Q: What does GGA-PBEsol give for a (11-20) slab of AlAgCo$_{2}$ (space group P-6m2) (5.3 Å film)?
A: The work function is 4.32 eV.

Task: estimate the GGA-PBEsol result for a (100) slab of Zn$_{2}$Rh$_{5}$Ti (space group I4/mmm) (9.8 Å film).
Answer: work function 4.88 eV

Task: estimate the GGA-PBEsol result for a (010) film of Sr5Si4 (about 7 Å thick, with La for the outermost Sr).
Answer: work function 3.31 eV

Task: estimate the MS-PBEl result for a (110) slab of Al$_{3}$AgCo$_{2}$ (space group P4/mmm) (4.0 Å film) (remark: doubtful).
Answer: work function 4.52 eV

Task: estimate the GGA-PBEsol result for a (10-10) slab of Al$_{2}$Co$_{3}$Mo$_{3}$ (space group R32) (8.0 Å film).
Answer: work function 4.58 eV

Q: What does GGA-PBEsol give for the (001) surface of Mg5YAg6 (space group P2/m) (21.3 Å film)?
A: The work function is 4.13 eV.

Q: What does r²SCAN give for a sheet of InGe$_{6}$Te$_{8}$ (space group R-3) (2 layers)?
A: The work function is 5.10 eV.

Task: estimate the GGA-PBEsol result for a (11-20) slab of AgCoRu$_{2}$ (space group P3m1) (6.7 Å film).
Answer: work function 4.52 eV

Task: estimate the vdW-DF2 result for a (110) slab of Pd$_{3}$Ti$_{5}$ (space group P4/mmm) (6.1 Å film).
Answer: work function 3.73 eV

Task: estimate the GGA-PBEsol result for a (0001) film of Bi$_{2}$Ti$_{6}$N (about 14 Å thick (on the ordered crystal's own axes), with Sb for the outermost Bi).
Answer: work function 3.98 eV

Task: estimate the r²SCAN+rVV10 result for a (10-10) slab of FeNb$_{6}$As$_{2}$ (space group P-62m) (12.2 Å film).
Answer: work function 4.22 eV

Task: estimate the r²SCAN+SOC result for a (110) slab of Mo$_{4}$W$_{2}$Nb (space group Fmmm) (6.4 Å film).
Answer: work function 4.09 eV